Calculated properties

hexagonal CdCuSm (space group #189) by DFT (r2SCAN) => resistivity times mean free path along worst axis 20.8 ×10⁻¹⁶ Ω m²
rhombohedral Pt7Pd2CaSr2 (space group #166) by DFT (r2SCAN) => formation energy -0.77 eV per atom